A sheet of BSb was studied in r2SCAN, where its lowest q = 0 optical phonon frequency ν_opt (minus sign if imaginary) equals 91.41 cm⁻¹.
La2AlRuSe6 [P4/mmm] was studied in MACE-MPA-0 (machine-learned potential), where its lowest q = 0 optical phonon frequency ν_opt (minus sign if imaginary) equals -122.9 cm⁻¹.
BaH2 [Fm-3m] was studied in PET-OMat-S (machine-learned potential), where its lowest q = 0 optical phonon frequency ν_opt (minus sign if imaginary) equals 511.4 cm⁻¹.
BiSb [R3m, #160] (uniaxial [0001] strain of +4.5%) was studied in PBEsol, where its lowest q = 0 optical phonon frequency ν_opt (minus sign if imaginary) equals 98.23 cm⁻¹.
Within PET-OMAD-S (machine-learned potential), GaIn2P3 [Imm2, #44] is found to have a lowest q = 0 optical phonon frequency ν_opt (minus sign if imaginary) of 64.64 cm⁻¹.
In4P2AsSb [P-4m2] (+1.5% biaxial strain in the (001) plane, other dimensions held) was studied in GFN1-xTB (tight binding), where its lowest q = 0 optical phonon frequency ν_opt (minus sign if imaginary) equals 13.18 cm⁻¹.
MgZnO2 [C2/m] (+3% uniaxial strain along [010]) was studied in r2SCAN, where its lowest q = 0 optical phonon frequency ν_opt (minus sign if imaginary) equals 119.8 cm⁻¹, its average high-frequency dielectric constant equals 3.854 and its zero-frequency electronic refractive index (directional average) equals 1.963.
CdIrLi2 [F-43m, #216] was studied in PBEsol, where its lowest q = 0 optical phonon frequency ν_opt (minus sign if imaginary) equals 142.7 cm⁻¹.
BGeIn [P6_3/mmc, #194] was studied in PET-OMAD-S (machine-learned potential), where its lowest q = 0 optical phonon frequency ν_opt (minus sign if imaginary) equals -30.32 cm⁻¹.
Within MACE-MPA-0 (machine-learned potential), Co7Si8Zr [Pmmm, #47] (remark: doubtful: it relaxed to a cell whose proportions differ from the given one's by over 8%) is found to have a lowest q = 0 optical phonon frequency ν_opt (minus sign if imaginary) of -175.2 cm⁻¹.
Hf2NbO8Ti [P-4m2, #115] was studied in PET-OMat-S (machine-learned potential), where its lowest q = 0 optical phonon frequency ν_opt (minus sign if imaginary) equals -87.78 cm⁻¹.
AsB3N2 [P-6m2, #187] was studied in rev-vdW-DF2, where its lowest q = 0 optical phonon frequency ν_opt (minus sign if imaginary) equals -435.5 cm⁻¹.
Co2NiSi3Ta3 [P3m1, #156] was studied in PET-OMat-S (machine-learned potential), where its lowest q = 0 optical phonon frequency ν_opt (minus sign if imaginary) equals 65.85 cm⁻¹.
wurtzite GaSb ((0001) plane strained biaxially by +1%, remaining dimensions unchanged) was studied in r2SCAN, where its lowest q = 0 optical phonon frequency ν_opt (minus sign if imaginary) equals 42.99 cm⁻¹.
δ-H2Ti [Fm-3m, #225] ((110) plane strained biaxially by -2.25%, remaining dimensions unchanged) was studied in PBE, where its lowest q = 0 optical phonon frequency ν_opt (minus sign if imaginary) equals 1138 cm⁻¹.
Within PET-OMAD-S (machine-learned potential), SnTa2Zn [Pmmm, #47] is found to have a lowest q = 0 optical phonon frequency ν_opt (minus sign if imaginary) of 13.86 cm⁻¹.